DFT results

Sn₅Ba₃ (Cmcm), neutral vacant Sn site (Va_Sn), 4c site (0, 0.55, 0.25), under Sn-rich conditions by r2SCAN → defect formation enthalpy ΔHf 0.92 eV
A15 Nb₃Si (Pm3̄n), neutral vacant Nb site (Va_Nb), niobium chemical potential at its upper limit by r2SCAN → defect formation enthalpy ΔHf 1.95 eV
full-Heusler SnMnCo₂, neutral vacant Co site (Va_Co), cobalt chemical potential at its upper limit by r2SCAN → defect formation enthalpy ΔHf 0.52 eV
VInO₄-I, neutral vacant In site (Va_In), 4g (0, 0.19, 0), indium-rich growth by r2SCAN → defect formation enthalpy ΔHf 7.86 eV
Cr₄NiCuSe₈ (F4̄3m), neutral vacant Ni site (Va_Ni), nickel chemical potential at its upper limit by r2SCAN → defect formation enthalpy ΔHf 1.06 eV
VNbP (Pnma), neutral vacant vanadium site (Va_V), vanadium chemical potential at its upper limit by r2SCAN → defect formation enthalpy ΔHf 1.40 eV
Sc₂Se₃ (Fddd), neutral vacant Se site (Va_Se), 16e (0.37, 0.12, 0.12), Se-rich environment by r2SCAN → defect formation enthalpy ΔHf 3.55 eV
epsilon-InSe (P-6m2), neutral In vacancy, site 2h at 1/3 2/3 0.42, In-rich by r²SCAN+rVV10 → defect formation enthalpy ΔHf 2.57 eV
CdNd₂Ge₂ (P4/mbm), neutral vacant Cd site (Va_Cd), cadmium chemical potential at its upper limit by r2SCAN → defect formation enthalpy ΔHf 1.30 eV
β-BaV₂P₄O₁₄, neutral vacant O site (Va_O), under O-rich conditions, 2i site with fractional coordinates 0.26, 0.6, 0.66 by r²SCAN+U → defect formation enthalpy ΔHf 4.59 eV
BiLa₆O₁₂ (R3̄), neutral vacant Bi site (Va_Bi), bismuth chemical potential at its upper limit by r2SCAN → defect formation enthalpy ΔHf 6.56 eV
Mn₂Rb₃Cl₇ (I4/mmm), neutral vacant Rb site (Va_Rb), 4e (0, 0, 0.18), Rb-rich environment by r²SCAN+U+rVV10 → defect formation enthalpy ΔHf 5.13 eV